First-principles data

With r²SCAN+rVV10, we obtain for Cs3Sb2I9 (caesium antimony iodide) [P63/mmc, #194] an electron effective mass of 0.36 m₀. With r2SCAN, we obtain for Hg9(AsO4)4 [R3c, #161] an electron effective mass of 1.10 m₀. With r²SCAN+U, we obtain for Na2SrVO(PO4)2 [Pnma, #62] an electron effective mass of 20.00 m₀. With r²SCAN+rVV10, we obtain for C12H10N2O4S [P-1, #2] an electron effective mass of 28.00 m₀. Calculations on Er2SiAt2 [P-3m1, #164] with r²SCAN+rVV10 yield an electron effective mass of 0.31 m₀. Calculations on C22H10F6 [P21/c, #14] with r²SCAN+rVV10 yield an electron effective mass of 16.00 m₀. Calculations on Cs2Li2SiO4 [P-1, #2] with r2SCAN yield an electron effective mass of 0.55 m₀. Calculations on MnPF [P-1, #2] with r2SCAN yield an electron effective mass of 1.00 m₀.